{"compound": "free-standing (-111) slab of monoclinic (P21/c) ZrO2 with 6 cation layers", "system": "with 2 H2O taken up on each face, doped with 2 N for O and 1 O vacancy per 44 Å² cell, dopants in the outermost cation layer", "method": "LDA on r²SCAN+rVV10 geometries", "remark": "the same calculation in r2SCAN+rVV10 missed its lab check", "segregation energy E_seg relative to the slab center (negative = favorable) [eV per N]": -1.876}